Calculated properties

formula  space group  system  theory  remark  result
magnesium cadmium zinc sulfide Mg2CdZn3S6  Cm, no. 8  neutral vacancy on the S sublattice (next to 3 Mg and 1 Zn), 48-atom supercell, referenced to the pure elements  MACE-MPA-0 (machine-learned potential)  -  energy of formation 4.3 eV
ScPd14Zn  P4/mmm  -  hybrid DFT (HSE06)  -  density of states within about 0.4 eV of the Fermi energy 0.723 states/eV per atom
intermetallic Ta6CrGa  Pm-3, no. 200  -  DFT (r2SCAN)  -  compression modulus 190 GPa
intermetallic BaIrIn2  Cmcm, no. 63  (001) face, film thickness 4.0 Å  BEEF-vdW  -  E_vac − E_F 3.5 eV
intermetallic AuCu8  -  (101) slab, ~10 Å slab cut parallel to {311} of the cubic parent structure, with Pd occupying the outermost Cu sites  DFT (PBEsol)  -  mean nearest-neighbour (NN) spacing 2.510 Å; vertical height h between the lowest and highest atoms 8.898 Å; d_NN between a substituted site and the rest of the film 2.488 Å
alpha-Zn3P2  -  substitutional W on the Zn site (site 1 of 3), 1 of 24 replaced  DFT (LDA)  doubtful: it includes the strain energy of another functional's geometry  energy of substitution 1.9 eV
Ga2Se2Te  I41md, no. 109  -  PET-MAD-S 1.6 (machine-learned potential)  -  isotropic shear modulus μ (Hill approximation) 18.72 GPa; Young's modulus (Voigt–Reuss–Hill average) 45.16 GPa; elastic constant C11 59.31 GPa; elastic constant C12 13.49 GPa; elastic constant C13 11.33 GPa; elastic constant C33 42.99 GPa
Y4ZnC2Bi  P-6m2, no. 187  substitutional Zr on the Y site (site 2 of 2), 1 of 16 replaced  r2SCAN+rVV10  -  density of states within about 0.4 eV of the Fermi energy 0.578 states/eV per atom